| Formula | Case | Method | Remark | Calculated change in the band gap on doping (between the host-like band edges) [eV] |
|---|---|---|---|---|
| InAs (F-43m) with Be replacing 3.12% of the In atoms (5.6×10²⁰ cm⁻³) | periodic impurity array (q = 0), undoped r2SCAN+rVV10 latt. params., w/o SOC | TASK on r²SCAN geometries | the same calculation in HSE06 missed its lab check | 0.034 |
| In2O3 (Ia-3) with W on 3.12% of the In sites (9.5×10²⁰ cm⁻³) | periodic array of neutral dopants, site beside 6 O, at the undoped r2SCAN lattice, site symmetry 2, no spin-orbit coupling | DFT-r2SCAN | the same calculation in HSE06 missed its lab check; another form is close in energy, and other methods may prefer it | 0.062 |
| SnO2:Zr (P42/mnm, 6.25% of the Sn sublattice, [Zr] = 1.7×10²¹ cm⁻³) | periodic neutral impurities, r2SCAN lattice of the undoped host, spin-orbit coupling neglected | DFT-r2SCAN | the same calculation in HSE06 missed its lab check | 0.282 |
| Si3Ge (P-4m2) doped with bismuth to 7.5×10²⁰ cm⁻³ (2.08% of the silicon sites) | ordered alloy, periodic array of neutral dopants, site beside 2 Si and 2 Ge, at the undoped r2SCAN lattice, site symmetry mm2, no spin-orbit coupling | HSE06 on r²SCAN geometries | this method missed its lab check; another form is close in energy, and other methods may prefer it | -0.029 |
| ZnO in the P63mc structure containing 8.8×10²⁰ antimony impurities per cubic centimeter on 2.08% of the zinc lattice positions | periodically repeated neutral impurity with 3m point symmetry, at the pure host's r2SCAN lattice constants, SOC not included | DFT-r2SCAN | the same calculation in HSE06 missed its lab check; another form is close in energy, and other methods may prefer it | 0.309 |
| 2H-MoS2 (P63/mmc) with As on 1% of the S sites (3.7×10²⁰ cm⁻³) | bulk layered crystal, periodic array of neutral dopants, at the undoped r2SCAN+rVV10 lattice, no spin-orbit coupling | r²SCAN on r²SCAN+rVV10 geometries | the same calculation in HSE06 missed its lab check | -0.029 |
| InAs (F-43m) with C replacing 3.7% of the As atoms (6.6×10²⁰ cm⁻³) | periodic impurity array (q = 0), undoped r2SCAN+rVV10 latt. params., w/o SOC | LAK on r²SCAN geometries | the same calculation in HSE06 missed its lab check | -0.140 |
| InAs (F-43m) with Te replacing 3.12% of the As atoms (5.6×10²⁰ cm⁻³) | periodic impurity array (q = 0), undoped r2SCAN+rVV10 latt. params., w/o SOC | HSE06 on r²SCAN geometries | this method missed its lab check | 0.008 |
| Ge (Fd-3m) with Pb on 1.56% of the Ge sites (6.8×10²⁰ cm⁻³) | periodic array of neutral dopants, at the undoped r2SCAN lattice, no spin-orbit coupling, conduction band edge taken at L | LAK on r²SCAN geometries | the same calculation in HSE06 missed its lab check | -0.047 |
| In2O3:F (Ia-3, 4.17% of O sites, [F] = 1.9×10²¹ cm⁻³) | periodic neutral impurities, r2SCAN lattice of the undoped host, spin-orbit coupling neglected | LAK on r²SCAN geometries | the same calculation in HSE06 missed its lab check | -0.076 |
| P-doped 4H-SiC (P6₃mc, 1.3×10²¹ cm⁻³, 2.78% of Si sites substituted) | periodically repeated neutral dopants, k site coordinated by 4 C, r2SCAN lattice constants of the pristine host, site symmetry 3m, no SOC | LAK on r²SCAN geometries | the same calculation in HSE06 missed its lab check; another form is close in energy, and other methods may prefer it | -0.044 |
| InAs (F-43m) with Be on 1.56% of the In sites (2.8×10²⁰ cm⁻³) | periodic array of neutral dopants, at the undoped r2SCAN+rVV10 lattice, no spin-orbit coupling | LAK on r²SCAN geometries | the same calculation in HSE06 missed its lab check | 0.007 |
| 2H-phase WS2 (P63/mmc) with 4.17% V-for-W substitution (dopant concentration 7.7×10²⁰ cm⁻³) | layered bulk, neutral dopants in a periodic supercell, undoped r2SCAN+rVV10 lattice parameters, without SOC | TASK on r²SCAN+rVV10 geometries | the same calculation in HSE06 missed its lab check | -0.072 |
| 4H-SiC (P63mc) doped with 7.6×10²⁰ cm⁻³ Sb (1.56% of the Si sublattice) | dopants: neutral and periodic, site: hexagonal, neighbors: 4 C, lattice: undoped r2SCAN, site symmetry: 3m, SOC: off | DFT-r2SCAN | the same calculation in HSE06 missed its lab check; another form is close in energy, and other methods may prefer it | -0.029 |
| 4H-SiC (P63mc) doped with 3.8×10²⁰ cm⁻³ Te (0.781% of the Si sublattice) | dopants: neutral and periodic, site: hexagonal, neighbors: 4 C, lattice: undoped r2SCAN, site symmetry: 3m, SOC: off | DFT-r2SCAN | not checked against measurements; another form is close in energy, and other methods may prefer it; other states lie between the host-like edges | 0.010 |
| SiGe (F-43m) with In replacing 1.56% of the Si atoms (3.7×10²⁰ cm⁻³) | ordered alloy, periodically repeated neutral dopants, lattice constants fixed at the undoped r2SCAN values, no SOC | TASK on r²SCAN geometries | the same calculation in HSE06 missed its lab check | -0.092 |
| InAs (F-43m) with Ge on 6.25% of the In sites (1.1×10²¹ cm⁻³) | periodic array of neutral dopants, at the undoped r2SCAN+rVV10 lattice, no spin-orbit coupling | DFT-r2SCAN | the same calculation in HSE06 missed its lab check; the doped cell's gap is inverted | -0.200 |
| Si3Ge (P-4m2) doped with arsenic to 7.5×10²⁰ cm⁻³ (6.25% of the germanium sites) | ordered alloy, periodically repeated neutral dopants, lattice constants fixed at the undoped r2SCAN values, no SOC | TASK on r²SCAN geometries | the same calculation in HSE06 missed its lab check | -0.077 |
| InP (F-43m) with Sn replacing 1.56% of the In atoms (3.1×10²⁰ cm⁻³) | periodic impurity array (q = 0), undoped r2SCAN+rVV10 latt. params., w/o SOC | LAK on r²SCAN geometries | the same calculation in HSE06 missed its lab check | -0.058 |
| 3C-SiC (space group F-43m) doped with 1.5×10²¹ cm⁻³ Ge occupying 3.12% of the Si sites | periodic neutral impurities, r2SCAN lattice of the undoped host, spin-orbit coupling neglected | LAK on r²SCAN geometries | the same calculation in HSE06 missed its lab check | 0.008 |
| 3C-SiC (F-43m) at a substitutional Ge doping level of 4.5×10²⁰/cm³ (0.926% of Si sites) | periodic neutral impurities, r2SCAN lattice of the undoped host, spin-orbit coupling neglected | LAK on r²SCAN geometries | the same calculation in HSE06 missed its lab check | 0.002 |
| SiGe (F-43m) with P on 3.12% of the Ge sites (7.3×10²⁰ cm⁻³) | ordered alloy, periodic array of neutral dopants, at the undoped r2SCAN lattice, no spin-orbit coupling | DFT-r2SCAN | the same calculation in HSE06 missed its lab check | -0.011 |
| InGaZnO4 (R3m) with Ta on 6.25% of the In sites (7.7×10²⁰ cm⁻³) | crystal with Ga and Zn in separate layers, periodic array of neutral dopants, at the undoped r2SCAN lattice, no spin-orbit coupling | LAK on r²SCAN geometries | the same calculation in HSE06 missed its lab check | -0.023 |
| GaN in the P63mc structure containing 6.1×10²⁰ sulfur impurities per cubic centimeter on 1.39% of the nitrogen lattice positions | periodic neutral impurities, r2SCAN lattice of the undoped host, spin-orbit coupling neglected | TASK on r²SCAN geometries | the same calculation in HSE06 missed its lab check | 0.003 |